DFT results

| Formula | System | Method | Remark | A_iso(¹⁷⁷Hf) [MHz] | Axial hyperfine constant b of hafnium-177 with A∥ = a + 2b [MHz] |
|---|---|---|---|---|---|
| monoclinic HfO2 | defect pair of an O vacancy and substitutional La on the Hf site, charge -2, spin 1/2, on the O site with 3 Hf at a mean 2.08 Å, about C1 symmetry, nucleus: Hf with 7 O at 2.05 to 2.24 Å, 3.53 Å from the atom with the most spin | DD-PBE0 on HSE06 geometries | hardly checked against measurements for such a metal; the orbital term is left out, and may be large; the isotropic part lacks core polarization | 14.7 | 0.59 |